Computed values

Calculations on TiTaCo2AlNi3 in Pmm2 with r²SCAN (remark: doubtful: it includes the strain energy of another functional's geometry) yield a ΔH_mix relative to TiTaCo2Al4 (Pmm2) and TiTaCo2Ni4 (Pmm2) of -24.68 meV per atom.
Calculations on TiTaCo2Al2Ni2 in Cm with r²SCAN (remark: doubtful: it includes the strain energy of another functional's geometry) yield a ΔH_mix relative to TiTaCo2Al4 (Pmm2) and TiTaCo2Ni4 (Pmm2) of 14.11 meV per atom.